Calculated properties

formula; symmetry; case; theory; remark; result; experimental value
AuLiTe; No. 63; -; PBEsol+D3(BJ); doubtful: it includes the strain energy of another functional's geometry; enthalpy of formation -0.39 eV atom⁻¹; -
SnSiO4; No. 7; uniaxially strained by +3% along [010]; PBE+D3(BJ)+SOC; -; computed lowest direct bandgap 3.338 eV; -
layered perovskite potassium tetrafluoromanganate(II); -; uniaxially strained by -0.75% along [110]; PBEsol+U; -; largest atomic spin magnetic moment 4.624 μ_B; unstrained K2MnF4 (K2NiF4 type, I4/mmm): ordered moment = 4.54 μB (single crystal, for Mn, 4.2 K, neutron scattering)
BiSbSeTe2; No. 8; uniaxially strained by -0.8% along [100]; r²SCAN+D3(BJ); -; "strain energy 0.178 meV atom⁻¹; uniaxial normal stress (compression negative) -0.201 GPa"; -